1. cubic TiVFeCo (F-43m), neutral antisite vanadium on the titanium sublattice, 32-atom cell: r2SCAN (remark: doubtful) average outward movement of the atoms coordinating the defect site -0.001 Å, largest atomic shift in the host crystal 0.040 Å